Simulation summary

KRbH2F4 (I422, no. 97), under an applied pressure of 8 GPa by OFR2 -> calculated VBM–CBM gap 7.67 eV
Ga2SiSe (I-42d, no. 122), (100) plane strained biaxially by +1%, remaining dimensions unchanged by HSE06 -> calculated VBM–CBM gap 1.68 eV
AgSnGaF6 (P312, no. 149), under an applied pressure of 20 GPa by HSE06 -> calculated minimum direct energy gap 3.071 eV
ordered InP0.25Sb0.75 (P-4m2, no. 115) by HSE12s -> calculated VBM–CBM gap 0.35 eV
ScY2AlN4 (P2/m, no. 10) by TM -> calculated VBM–CBM gap 0.28 eV
lead zirconium oxide (PbZrO3) (R-3c, no. 167) by GW (G0W0@HSE06) -> calculated minimum direct energy gap 3.847 eV
KMgTlF4 (I4mm, no. 107) by SevenNet-l3i5 (machine-learned potential) -> G_H 18.62 GPa, modulus of elasticity (Hill average) 48.09 GPa, elastic stiffness c11 78.74 GPa, elastic stiffness c12 25.69 GPa, elastic stiffness c13 22.18 GPa, elastic stiffness c33 54.49 GPa
KMg4Sb3 (P4/mmm, no. 123) by MACE-MPA-0 (machine-learned potential) -> lowest zone-centre optic mode frequency (negative when imaginary) 34.44 cm-1
Ga5AlN2P4 (P3m1, no. 156), (11-20) in-plane biaxial strain of +1.6% by r2SCAN (remark: without LO-TO splitting) -> highest phonon wavenumber at q = 0 (without LO–TO splitting) 623 cm-1
Nb3W2 (I4/mmm) by PET-OMat-S (machine-learned potential) -> elastic stiffness c44 31.45 GPa, polycrystalline Poisson's ratio ν (Hill average) 0.402, speed of sound (longitudinal, polycrystalline) 4.672 km/s, transverse sound velocity v_t of the polycrystalline aggregate 1.889 km/s, Debye temperature from elastic wave velocities 246.1 K
Cs3La3Te2S4 (P1, no. 1) by MACE-MPA-0 (machine-learned potential) -> transverse sound velocity v_t of the polycrystalline aggregate 1.622 km/s, Debye temperature from elastic wave velocities 161.6 K
Rb2YScSe4 (P2/m, no. 10), -1.2% [001] uniaxial strain by PBEsol -> volume per atom 28.0 Å³/atom
ScInC (R-3m, no. 166) by PBEsol (remark: without LO-TO splitting) -> highest phonon wavenumber at q = 0 (without LO–TO splitting) 527 cm-1
Zn2SSe (I-42d), +1% biaxial strain in the (110) plane by HSE06 -> relative change in the (110) interplanar spacing -0.708 %
VNb (Cmmm, no. 65) by WC -> mean density of states in a window of roughly ±0.2 eV centred on E_F 1.525 states/eV per atom, mean magnitude of the group velocity on the Fermi surface 4.152 10⁵ m/s
Re2CoGa (F-43m, no. 216), constrained to the Mn2CoGa lattice by MS2 -> calculated VBM–CBM gap 0.00 eV